Calculated properties

1. bare Co(0001), reaction MoO2Cl2 → MoOCl2* + O*, 0.84 nm² cell: r²SCAN+rVV10 (remark: not checked against measurements; the product is barely a minimum) reaction energy (from the separated reactants to the adsorbed products) -2.01 eV
2. SiH(NMe2)3 adsorbed on bare Ti(0001), coverage 0.84 per nm², reacted: split into SiC6H17N3 (on Ti) and 2 × H (on Ti), 1 Si-H and 1 C-H bonds opened: rev-vdW-DF2 (remark: the same calculation in r2SCAN+rVV10 missed its lab check; the program warned about an electronic state; other products may be lower) reactive adsorption energy from the gas (negative if exothermic) -4.61 eV
3. am-InGaZnO4, Zn atom (bonded to 4 O; 3.83 Å from the defect) (the lower in coupling of 2 such) at an O vacancy holding two H (charge +2; as one H on metal and a hydroxyl; the missing O was bonded to 3 In and 1 Ga; nearest metals In at 2.1 Å, In at 2.2 Å, Ga at 2.3 Å, In at 2.4 Å and Ga at 3.4 Å): HSE06 on r²SCAN geometries (remark: such values missed their lab check; a learned potential made the glass) quadrupole coupling C_Q of ⁶⁷Zn 22.8 MHz
4. bare β-Si3N4(0001), band of the C-H stretch of CH2 bonded to C and N (the 2nd highest in wavenumber of 3 such; 3 modes per cell) at the reacting site after the step Hf(NEtMe)4 → Hf(NEtMe)3* + NEtMe*, 1.5 nm² cell: PBEsol (remark: the product may have lower forms) mean length of the stretching bonds 1.107 Å
5. a shorted capacitor of polar (Pca21) ZrO2 (001) between RhAl(110) electrodes, 8 cation planes thick, CsCl-type RhAl strained to fit the film, abrupt single-domain model, polarization counted from cubic fluorite: LDA on r²SCAN+rVV10 geometries (remark: the same calculation in HSE06 missed its lab check) electron barrier (interface that the polarization points away from) 1.35 eV, electron barrier (interface that the polarization points toward) 1.55 eV, hole barrier (interface that the polarization points away from) 2.46 eV, hole barrier (interface that the polarization points toward) 2.26 eV
6. bare Ir(111) slab, surface Ir atom (bonded to 9 Ir, and to S of the adsorbate; 0.1 Å above the adsorbate-free surface's top heavy atom; one of 3 alike) beside reacted COS (split into CO (on Ir) and S (on Ir)), at a coverage of 0.98/nm²: r²SCAN ΔSCF on r²SCAN+rVV10 geometries (remark: its lab check passed, but had no case like this; other products may be lower) core-level Ir 4f7/2 binding energy (from the Fermi level, calibrated to one measured line) 60.53 eV, core-level Ir 4f7/2 binding-energy shift (relative to the substrate's own line) -0.28 eV, initial-state part of the Ir 4f7/2 shift (relative to the substrate's own line) -0.35 eV, final-state (screening) part of the Ir 4f7/2 shift (relative to the substrate's own line) 0.07 eV
7. zinc(II) oxide (P63mc, No. 186), N substituting for O at a c-type threading screw dislocation (TSD), b = [0001], line direction [0001], lowest-energy core found, one defect every 10.4 Å along the line: r2SCAN (remark: not checked against measurements) transition level above the bulk valence band (+2/+1, at the core) 0.53 eV, transition level above the bulk valence band (+1/-1, at the core) 0.89 eV, transition level above the bulk valence band (0/-1, in the bulk) 0.63 eV
8. gas-phase reaction GaMe2(NHiPr) → GaHMe2 + HN=CMe2: r²SCAN-D4//PBE0-D3(BJ) (remark: not checked against measurements; the saddle lies below the separated products) activation enthalpy at 298 K (one step) 120.9 kJ/mol